Within r2SCAN meta-GGA, Au on Mg's site in MgO in Fm-3m (charge -1) is found to have an Au–O distance to the 6 nearest O neighbors of 2.34 Å and an Au–O bond-stretching force constant (6 nearest O neighbours) of 4.6 eV/Å².